DFT results

lead zirconate (PbZrO3) [Amm2, orthorhombic] by PBE => energy of formation -2.5 eV/atom
B3Sb2As [Imm2] by PBEsol => energy of formation 0.3 eV/atom